Calculated properties

At the SevenNet-l3i5 (machine-learned potential) level, Co2Ni2IrAl5 (space group P2/m) shows a lowest optical phonon frequency at Γ (imaginary shown as negative) of 101.2 cm-1.
At the MACE-MPA-0 (machine-learned potential) level, cubic Pt3Mg7 (space group Im-3m) shows a lowest optical phonon frequency at Γ (imaginary shown as negative) of -39.33 cm-1.
At the rVV10 level, Ru2CoPt4Cu (space group P4/mmm) shows a lowest optical phonon frequency at Γ (imaginary shown as negative) of 75.89 cm-1.
According to PET-OMAD-S (machine-learned potential), rhombohedral In4Al3As6Sb (space group R3m) has a lowest optical phonon frequency at Γ (imaginary shown as negative) of 25.67 cm-1.